DFT results

When a surface Al atom (bonded to 3 O, and to O of the adsorbate; 0.1 Å above the adsorbate-free surface's top heavy atom; one of 3 alike) beside intact adsorbed W(CO)6 on bare α-Al2O3 (0001) substrate (coverage 0.73 per nm²) is calculated with r2SCAN ΔSCF on r2SCAN+rVV10 geometries (remark: its lab check passed, but had no case like this; its calibration, in a metal, may not carry over), the binding energy Eb of the aluminum 2p3/2 level with respect to the vacuum level of the surface without adsorbates (calibrated to one measured line) is 78.94 eV.